Computed values

Ag at the (10-11)[1-210] symmetric tilt grain boundary in hcp Ru, one solute atom per 0.66 nm²
functional: r²SCAN
remark: not checked against measurements
segregation energy to the free surface, referenced to a substitutional solute in bulk Ru, most favourable site on either fracture surface (negative favours segregation): -2.15 eV